Calculations on trigonal CsCu₃S₂ (No. 164) (under uniaxial strain of -3% in the [11̄00] direction) with DFT (PBE) (remark: without LO-TO splitting) yield a highest optical phonon frequency at Γ of 416 cm-1.

Calculations on tetragonal Ba₂FeTaO₆ (No. 123) with DFT (PBEsol) (remark: not the ground state) yield a net spin moment of 0.39 μB/atom.

Calculations on WSeTe (P63mc) (-2.25% biaxial strain in the (0001) plane) with HSE06 hybrid DFT yield a calculated band gap Eg of 1.17 eV.

Calculations on tetragonal Ba₂TiMnSb₄ (No. 119) (+2.25% [110]/[001] shear strain) with r2SCAN meta-GGA (remark: doubtful) yield a DOS near EF (about ±0.2 eV) of 0.459 states/eV per atom, a near-EF spin polarization of -85.03 % and a highest spin moment of any atom of 3.986 Bohr magnetons.